Mn2GaAl(AsO4)4 in C2
functional: DFT-HSE06
remark: the magnetic order is undecided
largest atomic moment: 3.25 μB
magnetisation: 0.25 T

gold tantalum fluoride Au2TaF3 in #12
functional: DFT-r2SCAN
magnetic moment: 0.00 μB/atom

NaIn4PbSb3 in P-43m
functional: r2SCAN+rVV10
theoretical band gap: 0.00 eV

HfNbMn4 intermetallic in #160
functional: DFT-r2SCAN
density: 8.86 g/cm³
energy above competing phases: 49 meV/atom
cohesive energy: 4.36 eV/atom
states at Fermi level: 0.65 per eV per atom

potassium osmium beryllium hydride KOsBeH7 in #91
functional: DFT-r2SCAN
formation energy: -0.25 eV/atom

niobium manganese germanide Nb4Mn3Ge in #139
functional: DFT-r2SCAN
formation energy: -0.10 eV/atom

barium lanthanum magnesium fluoride BaLaMgF7 in #2, no spin
functional: r2SCAN+U
formation energy: -4.21 eV/atom

ScTi14FeC15H in I-4m2
functional: DFT-PBEsol
shear modulus: 170 GPa
Young's modulus: 415 GPa

Fe3(PO4)(OH)6·3H2O in #160, bands: r2scan
functional: DFT-r2SCAN
width W of the frontier d bands: 4.36 eV
strongest hopping in the frontier d bands: 0.434 eV
spread of the frontier d orbitals' levels: 2.88 eV

rocksalt LiI
functional: DFT-r2SCAN
relative energy of the zinc-blende form: -22 meV per atom

LaW2N3 in P2/m
functional: DFT-r2SCAN
magnetic moment: 0.00 μB/atom

zirconium tantalum vanadium selenide ZrTaV2Se6 in #165
functional: r2SCAN+rVV10
volume: 20.8 Å³/atom

Cu5FeO4 in I-4m2
functional: DFT-HSE06
theoretical band gap: 2.34 eV

Fe2CoRhAl4 intermetallic in #166
functional: DFT-PBEsol
theoretical band gap: 0.00 eV

HfMn intermetallic in #12
functional: DFT-r2SCAN
remark: the magnetic order is undecided
largest atomic moment: 3.27 μB
magnetisation: 0.17 T
size of the spin polarisation at Fermi level: 12 %

VCo2Pt intermetallic in #59
functional: DFT-r2SCAN
volume: 12.4 Å³/atom